Computed values

Task: estimate the DFT (r2SCAN) result for orthorhombic KCuThS₃ in Cmcm.
Answer: static k value 11.5

Task: estimate the DFT (r2SCAN) result for monoclinic Ca₃In₂N₄ in C2/c.
Answer: static k value 29.4